Simulation summary

HfZrTi2Re8 (P3m1) was studied in PET-OMat-S (machine-learned potential), where its single-crystal elastic constant C44 equals 44.13 GPa.
MgCd4Te5 (I-4m2) was studied in PET-OMat-S (machine-learned potential), where its single-crystal elastic constant C44 equals 18.07 GPa.